Simulation summary

According to r2SCAN-L, TaRh3 (R-3m) has an electronic DOS in a window of about ±0.4 eV centered on the Fermi energy of 0.673 states/eV per atom.
According to r²SCAN, S substituting for Sb (next to 2 Ga and 2 In) in InGa4P2Sb3 (Cm) (1 in 9) has an electronic DOS in a window of about ±0.4 eV centered on the Fermi energy of 0.158 states/eV per atom.
According to HSE, monoclinic Ba2Zr6O13 (C2/m, monoclinic) has an electronic DOS in a window of about ±0.4 eV centered on the Fermi energy of 0.072 states/eV per atom.
According to HSE12, N substituting for Te in V2Te (P4/nmm) (1 in 8) has an electronic DOS in a window of about ±0.4 eV centered on the Fermi energy of 0.434 states/eV per atom.
According to TASK, neutral H at an interstitial site (H_{i}) in tetragonal Ca6LaTe8 (I4/mmm, tetragonal) (calculated in a cell of 30 atoms) has an electronic DOS in a window of about ±0.4 eV centered on the Fermi energy of 0.320 states/eV per atom.
According to mBEEF, trigonal Hf2PdNi3Al2 (P3m1, trigonal) has an electronic DOS in a window of about ±0.4 eV centered on the Fermi energy of 0.543 states/eV per atom.
At the PBEsol+SOC level, monoclinic Zn2Cr3O8 (C2/m, monoclinic) shows an electronic DOS in a window of about ±0.4 eV centered on the Fermi energy of 0.493 states/eV per atom, a max. atomic spin moment m_s of 2.109 Bohr magnetons and a maximum on-site orbital magnetic moment (absolute value) of 0.044 Bohr magnetons.
At the GGA-PBEsol level, rhombohedral Ba6Ga5O (R-3c, rhombohedral) (remark: doubtful: the average over energy may be far from the value at the Fermi level itself, and can even change the other way) shows an electronic DOS in a window of about ±0.4 eV centered on the Fermi energy of 0.484 states/eV per atom.
According to r2SCAN+D3(BJ)-ATM+SOC, Sc replacing Hf (Sc_{Hf}) in monoclinic Ba2LaHfO6 (C2/m, monoclinic) (sublattice concentration 1/4) has an electronic DOS in a window of about ±0.4 eV centered on the Fermi energy of 0.868 states/eV per atom.
At the r²SCAN level, Mn substituting for Mo in TiMoNi2Al4 (Pmm2) (1 in 4) shows an electronic DOS in a window of about ±0.4 eV centered on the Fermi energy of 0.592 states/eV per atom, a spin polarization around the Fermi energy of 7.78 %, a net μ_spin per cell of 5.234 Bohr magnetons and a max. atomic spin moment m_s of 3.344 Bohr magnetons.
At the HSE level, tetragonal Hf2Ti4NbN7 (I4mm, tetragonal) shows an electronic DOS in a window of about ±0.4 eV centered on the Fermi energy of 0.312 states/eV per atom.
At the r²SCAN level, a neutral Pd-on-Ag antisite in V2PdAgS4 (P-3m1) (32-atom cell) shows an electronic DOS in a window of about ±0.4 eV centered on the Fermi energy of 0.476 states/eV per atom.
According to HSE, In substituting for Mg in Mg2Sc3Hf (P4/mmm) (1 in 8) has an electronic DOS in a window of about ±0.4 eV centered on the Fermi energy of 0.681 states/eV per atom.
At the GGA-PBEsol level, Cd replacing Mg (Cd_{Mg}) in hexagonal MgHf2C (P63/mmc, hexagonal) (sublattice concentration 1/8) shows an electronic DOS in a window of about ±0.4 eV centered on the Fermi energy of 0.637 states/eV per atom.
According to HSE, Zr2TaGe2 (P4/mbm) has an electronic DOS in a window of about ±0.4 eV centered on the Fermi energy of 0.346 states/eV per atom, a modulus of rigidity (Hill average) of 106.0 GPa, a Young's modulus (Voigt–Reuss–Hill average) of 260.9 GPa, a c11 of 313.9 GPa, a c12 of 95.00 GPa and a c13 of 102.2 GPa.
At the SOGGA level, Au substituting for Ni in CoNiCu2 (P-6m2) (1 in 9) shows an electronic DOS in a window of about ±0.4 eV centered on the Fermi energy of 0.978 states/eV per atom, a spin polarization around the Fermi energy of -48.11 %, a net μ_spin per cell of 15.61 Bohr magnetons and a max. atomic spin moment m_s of 1.573 Bohr magnetons.
According to r2SCAN+rVV10, LaScNi10 (Pmmm) has an electronic DOS in a window of about ±0.4 eV centered on the Fermi energy of 0.895 states/eV per atom, a spin polarization around the Fermi energy of -50.67 % and a max. atomic spin moment m_s of 0.530 Bohr magnetons.
At the r2SCAN+D3(BJ) level, a neutral Nb vacancy in Nb2CuZn3 (P63/mmc) (36-atom cell) shows an electronic DOS in a window of about ±0.4 eV centered on the Fermi energy of 0.643 states/eV per atom.
At the r²SCAN level, a neutral vacancy on the Ga sublattice (V_{Ga}) in rhombohedral Sc4AgZnGa2 (R-3m, rhombohedral) (calculated in a cell of 32 atoms) shows an electronic DOS in a window of about ±0.4 eV centered on the Fermi energy of 0.753 states/eV per atom.
At the vdW-DF3-opt1 level, Ta replacing Hf (Ta_{Hf}) (15-fold site) in hexagonal Hf5Ge3 (P63/mcm, hexagonal) (sublattice concentration 1/20) shows an electronic DOS in a window of about ±0.4 eV centered on the Fermi energy of 0.548 states/eV per atom.
According to r²SCAN, tetragonal Sc4Ir3Ni (I4/mmm, tetragonal) has an electronic DOS in a window of about ±0.4 eV centered on the Fermi energy of 0.407 states/eV per atom.
According to rev-vdW-DF2, V2Se (P4/nmm) has an electronic DOS in a window of about ±0.4 eV centered on the Fermi energy of 0.812 states/eV per atom.
According to r²SCAN, tetragonal V2MoFe (P4/mmm, tetragonal) has an electronic DOS in a window of about ±0.4 eV centered on the Fermi energy of 0.712 states/eV per atom.
At the DFT-LDA level, Mo replacing Cr (Mo_{Cr}) (4-fold site) in tetragonal MgCr5Se8 (I-4m2, tetragonal) (sublattice concentration 1/10) (remark: doubtful: the average over energy may be far from the value at the Fermi level itself, and can even change the other way) shows an electronic DOS in a window of about ±0.4 eV centered on the Fermi energy of 0.383 states/eV per atom and a spin polarization around the Fermi energy of 57.37 %.